Calculated properties

Q: What does HSE06 hybrid DFT give for the (001) surface of Ca2BN2F (Pnma) (9.9 Å film)?
A: The electron affinity χ is 1.6 eV.

Task: estimate the r2SCAN+rVV10 result for an isolated sheet of Ti2ZrMoSe8 (C2/m) (2 ML).
Answer: cleavage energy Ecl 0.4 J/m²